Simulation summary

- adsorbed SiH3F on the Si-terminated (011) facet of PtSi (axes chosen so that b < a < c): detailed balance with unit sticking on optB88-vdW//rev-vdW-DF2 (remark: the same calculation in rev-vdW-DF2 missed its lab check on binding energies) log10 of the desorption rate constant in s⁻¹ (200 °C) 11.8, log10 of the desorption rate constant in s⁻¹ (300 °C) 12.2, log10 of the desorption rate constant in s⁻¹ (400 °C) 12.5
- gaseous GeHF2⁻, singlet, anion of: difluorogermyl radical: ωB97X-D3(BJ) Hirshfeld charge on the Ge atom -0.07 e, Hirshfeld charge on the H atom -0.18 e, Hirshfeld charge on each F atom -0.37 e
- isolated neutral B–Os diatomic system, μ < 0 if Os is δ−, lowest-energy electronic solution found: scalar-relativistic r2SCAN dipole moment (0.2 Å apart) -0.86 D, dipole moment (0.25 Å apart) -1.10 D, dipole moment (0.3 Å apart) -1.41 D, dipole moment (0.35 Å apart) -1.62 D, dipole moment (0.4 Å apart) -1.59 D, dipole moment (0.45 Å apart) -1.47 D
- low-density amorphous InGaZnO4 (4.75 g/cm³), Zn atom (bonded to 3 O; to 4 O without the defect; 1.83 Å from the defect) at an O vacancy (charge 0; the missing O was bonded to 1 In, 1 Ga and 1 Zn; nearest metals In at 1.6 Å, Ga at 1.7 Å, Zn at 1.8 Å, In at 3.7 Å and Zn at 4.0 Å): r2SCAN (remark: not checked against measurements; a learned potential made the glass; with the core hole its sign may differ) initial-state Zn 1s binding-energy shift (relative to its element's mean in the defect-free film) 0.69 eV, initial-state Zn 1s binding-energy shift (relative to the same atom without the defect) 0.85 eV
- a shorted capacitor of wurtzite Al0.67Sc0.33N (0001) between Al(111) electrodes, 8 cation planes thick, ordered alloy with zigzag chains of the rarer cation, fcc Al strained to fit the film, abrupt single-domain model, with 1/3 O added for each outermost cation at its top interface, at the bottom electrode: PBEsol with a finer k-mesh on r2SCAN+rVV10 geometries (remark: the same calculation in r2SCAN+rVV10 missed its lab check; an electrode reconstructed; includes any change in the interface's bonding) change in the electron barrier on polarization switching (pointing away from the electrode minus toward it) -0.08 eV
- the product complex of the gas-phase reaction Hf(CH3)2Cp2 + Si(OH)2(OSiH3)2 → Hf(OSi(OH)(OSiH3)2)(CH3)2Cp + CpH, singlet; second reactant: a molecular model of a geminal silanol; surface modeled: silica: ωB97M-V//ωB97X-D3(BJ) (remark: not checked against measurements) enthalpy at 298 K relative to the separated reactants -44.2 kJ/mol
- isolated neutral Ne–Re diatomic system, putative electronic ground state: scalar-relativistic r2SCAN highest occupied orbital energy (0.6 Å apart) -4.38 eV, highest occupied orbital energy (0.7 Å apart) -3.97 eV, highest occupied orbital energy (0.8 Å apart) -3.50 eV, highest occupied orbital energy (0.9 Å apart) -3.13 eV, highest occupied orbital energy (1 Å apart) -2.81 eV, highest occupied orbital energy (1.1 Å apart) -2.98 eV
- Ta [Im-3m, no. 229], tensile axis ∥ [111], all other σ_ij = 0: PBEsol (remark: past the first instability in r2SCAN) true tensile stress (at 37.5% tensile strain) 30.0 GPa, true tensile stress (at 40% tensile strain) 28.6 GPa
- one Ir atom on substrate-free monolayer 1H-TaS2 with an isolated O_S point defect in the top S sublayer: r2SCAN+rVV10 on rev-vdW-DF2 geometries (remark: not checked against measurements; a trap on the path costs more to leave; from below, a trap on the path costs more to leave; noisy, as this method makes the sheet falsely magnetic) barrier to pass through the sheet from where it lands (from above) 1.91 eV, barrier to pass through the sheet from where it lands (from below) 2.33 eV
- SiH3CH3(ads) → CH3(ads) + SiH3(ads) on NiSi2(111) with Si termination: harmonic transition-state theory on optB88-vdW//rev-vdW-DF2 (remark: the same calculation in rev-vdW-DF2 missed its lab check on barriers) log10 of the forward rate constant in s⁻¹ (200 °C) -5.9, log10 of the forward rate constant in s⁻¹ (300 °C) -2.8, log10 of the forward rate constant in s⁻¹ (400 °C) -0.7, log10 of the backward rate constant in s⁻¹ (300 °C, per site at unit coverages) -9.4, log10 of the reaction probability per collision from the gas (300 °C) -14.9
- dried non-crystalline SiO2 with strained, surface-exposed Si and free OH at an areal density of 1.4 nm⁻², Si atom (bonded to O and 3 C) of intact adsorbed SiMe3(OEt), surface concentration Γ = 0.69 nm⁻²: PBEsol ΔSCF on r2SCAN+rVV10 geometries (remark: not checked against measurements; one small patch, and a learned potential made the glass; the surface is metastable, as it has a lower form) core-level Si 2p3/2 binding-energy shift (relative to Si bonded to O and 3 C in gaseous SiMe3(OEt)) 1.23 eV
- an isolated pair of neutral He and Ru atoms, lowest electronic state found, the interaction energy over the bare nuclei's repulsion: scalar-relativistic r2SCAN (remark: not checked against measurements) screening function (0.07 Å apart) 0.572, screening function (0.1 Å apart) 0.476, screening function (0.125 Å apart) 0.411, screening function (0.15 Å apart) 0.357, screening function (0.2 Å apart) 0.279, screening function (0.25 Å apart) 0.227